Computed values

BaRh2Sb2 [#139], lattice fixed to that of BaRh2As2 / GGA-PBEsol / DOS within ~0.2 eV of EF 0.471 states/eV per atom
YGe2 [#141], lattice fixed to that of YSi2 / GGA-PBEsol / DOS within ~0.2 eV of EF 0.356 states/eV per atom